Simulation summary

compound & space group & system & theory & remark & emission bandwidth at 0 K for hole capture by a center of charge +2 [eV] \\
\hline
monoclinic hafnium oxide & P2$_1$/c, monoclinic & O vacancy defect next to a Nb-on-Hf substitution (VO–NbHf), on the O site with 3 Hf neighbours at a mean 2.08 Å, net spin 0 μB at charge +3 and 1 μB at charge +2 & r2SCAN meta-GGA & the pair isn't bound at some charges; the host also self-traps holes; such values missed their lab check & 0.51 \\